cubic ordered ZnTe₀.₂₅Se₀.₇₅ (P-43m, No. 215)
functional: r2SCAN+rVV10
density-of-states mass of conduction electrons: 0.13 m_0
effective density of states in the conduction band at 300 K: 1.2e+18 cm⁻³
CB1–CB2 separation: 1.39 eV
hole eff. mass: 0.61 m_0
valence band DOS mass: 1.8 m_0
VB effective density of states at 300 K: 6.1e+19 cm⁻³

orthorhombic UO₂Cl₂ (Pnma, No. 62)
functional: r2SCAN meta-GGA
density-of-states mass of conduction electrons: 26 m_0
effective density of states in the conduction band at 300 K: 3.3e+21 cm⁻³
CB1–CB2 separation: 0.00 eV
hole eff. mass: 1.3 m_0
valence band DOS mass: 2.0 m_0
VB effective density of states at 300 K: 6.9e+19 cm⁻³

Na6MoBr12 (R-3)
functional: r2SCAN+rVV10
density-of-states mass of conduction electrons: 12 m_0
effective density of states in the conduction band at 300 K: 1e+21 cm⁻³
CB1–CB2 separation: 0.00 eV
hole eff. mass: 3.4 m_0
valence band DOS mass: 3.1 m_0
VB effective density of states at 300 K: 1.4e+20 cm⁻³

stillwellite-type SrBAsO₅
functional: r2SCAN meta-GGA
density-of-states mass of conduction electrons: 0.53 m_0
effective density of states in the conduction band at 300 K: 9.7e+18 cm⁻³
CB1–CB2 separation: 1.55 eV
hole eff. mass: 1.7 m_0
valence band DOS mass: 5.1 m_0
VB effective density of states at 300 K: 2.9e+20 cm⁻³

triclinic C₁₂H₁₀AgN₅O₃ (P-1, No. 2)
functional: r2SCAN+rVV10
density-of-states mass of conduction electrons: 9.9 m_0
effective density of states in the conduction band at 300 K: 7.8e+20 cm⁻³
CB1–CB2 separation: 0.05 eV
hole eff. mass: 14 m_0
valence band DOS mass: 13 m_0
VB effective density of states at 300 K: 1.1e+21 cm⁻³

tetragonal TlBr₂ (I4₁/a, No. 88)
functional: r2SCAN+rVV10
density-of-states mass of conduction electrons: 2.1 m_0
effective density of states in the conduction band at 300 K: 7.6e+19 cm⁻³
CB1–CB2 separation: 0.51 eV
hole eff. mass: 3.6 m_0
valence band DOS mass: 6.3 m_0
VB effective density of states at 300 K: 4e+20 cm⁻³

monoclinic Sn₄SiS₆ (Cc, No. 9)
functional: r2SCAN+rVV10
density-of-states mass of conduction electrons: 3.1 m_0
effective density of states in the conduction band at 300 K: 1.4e+20 cm⁻³
CB1–CB2 separation: 0.00 eV
hole eff. mass: 1.9 m_0
valence band DOS mass: 3.4 m_0
VB effective density of states at 300 K: 1.6e+20 cm⁻³

CH2ClHgN5 (P21/c)
functional: r2SCAN+rVV10
density-of-states mass of conduction electrons: 0.76 m_0
effective density of states in the conduction band at 300 K: 1.7e+19 cm⁻³
CB1–CB2 separation: 0.62 eV
hole eff. mass: 6.7 m_0
valence band DOS mass: 12 m_0
VB effective density of states at 300 K: 1e+21 cm⁻³